PBEsol ΔSCF on r2SCAN+rVV10 geometries run on am-SiO₂ with a surface OH concentration of 4.1 per nm², C atom (in a molecule with no bond to the surface; bonded to 3 H and C) of intact adsorbed MeCHO, adsorbed at a surface density of 0.69 × 10¹⁴ per cm² (remark: its lab check passed, but had no case like this; one small patch, and a learned potential made the glass; the surface is metastable, as it has a lower form; at best metastable, as a reacted form is lower) finished: C 1s binding energy (referenced to the vacuum level of the adsorbate-free surface, calibrated to one measured line) = 291.26 eV